DFT results

Crystal & Case & Method & Remark & Result \\
\hline
5-layer stack of GaSe in AbbA BccB CaaC AbbA BccB stacking & anion positions in capital letters, lowest atomic plane first & r2SCAN+rVV10 & not checked against measurements & mean on-site electrostatic potential of layer 2 with respect to that of layer 1 (layers labeled from the bottom) -10.2 mV; sheet density of electrons donated by layer 1 to layer 2 above 0.62 ×10¹² cm⁻²; mean on-site electrostatic potential of layer 3 with respect to that of layer 2 (layers labeled from the bottom) -17.2 mV; sheet density of electrons donated by layer 2 to layer 3 above 0.71 ×10¹² cm⁻²; mean on-site electrostatic potential of layer 4 with respect to that of layer 3 (layers labeled from the bottom) -18.4 mV; sheet density of electrons donated by layer 3 to layer 4 above 0.68 ×10¹² cm⁻² \\
Cu self-diffusion along the Σ27 (115)[1-10] symmetric tilt grain boundary in fcc Cu & - & DFT (PBEsol) & the same calculation in r2SCAN missed its lab check & activation energy for diffusion along [1$\bar{1}$0] (including any defect formation energy) 1.32 eV; activation energy for diffusion along [55$\bar{2}$] (including any defect formation energy) 1.61 eV \\
amorphous In-Ga oxide (In:Ga = 1:1) & O atom (bonded to 3 In; 3.92 Å from the defect) at interstitial H (charge -1; as H on metal; nearest metals In at 1.8 Å, Ga at 2.3 Å, Ga at 2.9 Å, In at 3.0 Å and Ga at 3.2 Å) & LAK on r2SCAN geometries & such values missed their lab check; a learned potential made the glass; usually not the lowest form at this charge & oxygen-17 quadrupolar coupling C_Q 5.41 MHz \\
wurtzite GaN with Sb on 25% of the cation sites & stress-free, one quasi-random Ga36Sb12N48 cell, uniform polarization reversal through the layered hexagonal structure & HSE06 on r2SCAN+rVV10 geometries & an electronic state is unsure & calculated band gap E$_g$ (at the transition state) 1.06 eV \\
RuO$_4$ adsorbate on non-crystalline Al$_2$O$_3$ with an areal density of 7.2 OH groups per nm² & not dissociated, surface concentration 0.90E14 cm-2 & rev-vdW-DF2//r2SCAN+rVV10 & not checked against measurements; one small patch, and a learned potential made the glass; the surface is metastable, as it has a lower form & adsorption energy (negative if bound) -0.68 eV \\
low quartz (silica) & aluminum incorporated on the silicon sublattice (AlSi), charge +1, spin 1, about C2 symmetry, nucleus: O with 2 Si at 1.59 to 1.64 Å, 2.55 Å from the atom with the most spin, mean of 2 alike & HSE06 hybrid DFT & HSE06, which gave the structure, may spread the hole too far & ¹⁷O HFC principal value A$_{ii}$ (lowest in magnitude) 4.35 MHz; intermediate-magnitude principal value of the ¹⁷O hyperfine tensor 4.48 MHz; ¹⁷O principal hyperfine coupling constant (largest in magnitude) -13.3 MHz; core-polarization contribution to the ¹⁷O isotropic hyperfine coupling constant 4.84 MHz \\
C diffusion along the coincidence interface of Rh(111) with O-terminated α-quartz SiO2(0001) & 13:4 coincidence cell, rotation angle 13.9°, SiO$_2$ strained by -1.5% and -1.5% & DFT (PBEsol) & the same calculation in r2SCAN missed its lab check; an idealized interface & segregation energy relative to the most stable site in bulk Rh (negative = favourable) -0.73 eV \\
wurtzite zinc oxide & cobalt incorporated on the zinc sublattice (CoZn), charge 0, spin 3/2, about C3v symmetry, nucleus: O with 3 Zn at 1.97 Å and 1 Co at 1.99 Å, 1.99 Å from the atom with the most spin, mean of 4 alike & PBEsol on HSE06 geometries & not a gapped ground state in this method & isotropic hyperfine parameter a for ¹⁷O -10.1 MHz; ¹⁷O anisotropic HFCC A$_{aniso}$ (A∥ = A$_{iso}$ + 2A_aniso) -3.73 MHz; C$_Q$(¹⁷O) -0.31 MHz; spin density integrated over the atom's Voronoi cell 0.123 electrons \\
the reaction SiCl3N(C(CH3)(NCH3))(CH3)* → SiCl2N(C(CH3)(NCH3))(CH3)* + Cl* on Si-terminated CoSi2(111) & - & harmonic transition-state theory on rev-vdW-DF2 & this method missed its lab check on barriers; a lower, chelated state may have been missed; the saddle is mainly another motion than the bond's breaking & log10(k$_f$/s⁻¹) at 200 °C 5.0; log10(k$_f$/s⁻¹) at 300 °C 6.5; log10(k$_f$/s⁻¹) at 400 °C 7.6 \\
SiO$_2$ on Si$_{0.75}$Ge$_{0.25}$(110) biaxially strained to the Si lattice constant & Si atom (bonded to 3 O at 1.62 to 1.64 Å and 1 Si at 2.54 Å; 1.4 Å from the defect's centre; 2.2 Å into the amorphous SiO2 from the interface) at an O vacancy (charge 0; 0.9 Å into the amorphous SiO2 from the interface) in a stack & PBEsol ΔSCF on HSE06 geometries & atoms' shifts narrowly missed their lab check; one small model of the interface; the frozen core made Si's shifts 12% too large in test molecules; includes this model's interface dipole & Si 2p binding energy shift referenced to the average in the interior of defect-free Si$_{0.75}$Ge$_{0.25}$ 2.56 eV; Si 2p core-level shift in the initial-state approximation, relative to the average for atoms inside the Si$_{0.75}$Ge$_{0.25}$ in the absence of the defect 1.49 eV; final-state contribution to the Si 2p binding-energy shift relative to the mean line inside defect-free Si$_{0.75}$Ge$_{0.25}$ 1.07 eV \\
amorphous HfO2 on amorphous SiO2 & Hf atom (bonded to 1 H at 1.96 Å and 6 O at 2.00 to 2.42 Å; bonded to the added H; 0.4 Å into the amorphous HfO2 from the interface) at interstitial H (charge -1; 0.9 Å into the amorphous SiO2 from the interface) in a stack & HSE06 ΔSCF & atoms' shifts narrowly missed their lab check; one small model of the interface; the frozen core made Hf's shifts 21% too large in test molecules; not converged with the cell's size & Hf 4f core-level shift (CLS) referenced to the same atom in the defect-free cell -0.48 eV \\
bare hexagonal La2O3(0001) & C atom (in C6H18HfN3; bonded to 3 H and N; one of 6 alike) of the adsorbed product of the step Hf(NMe2)4 → Hf(NMe2)3* + NMe2*, coverage 0.83 per nm² & r2SCAN ΔSCF on r2SCAN+rVV10 geometries & its lab check passed, but had no case like this; the product may have lower forms; a little less sure, as it converged slowly & BE(C 1s) relative to E$_{vac}$ of the surface prior to adsorption (single-line experimental calibration) 289.62 eV \\